VZrHf<sub>5</sub>Sb<sub>2</sub> (#38) by PBEsol → mean bond length at the Hf site for 2-fold coordination 2.836 Å
NaClF<sub>2</sub> (#166) by PBEsol → volume 17.1 Å³ per atom
CuY<sub>6</sub>Se<sub>3</sub>S<sub>2</sub> (010) surface (#12), 5.9 Å film by PBEsol → density of states within about 0.2 eV of the Fermi energy 0.623 states/eV per atom
Ni<sub>2</sub>ZrMg, (010)-oriented slab, about 10 Å thick (on the ordered crystal's own axes), with Zn for the outermost Mg by PBEsol → density of states within about 0.2 eV of the Fermi energy 0.797 states/eV per atom